Computed values

Compound	Case	Theory	Energy relative to the unstrained cell [meV/atom]	Uniaxial stress, positive in tension [N/m]
GaSe	sheet, +1.6% uniaxial strain along a shortest lattice vector	PBEsol	1.511	1.079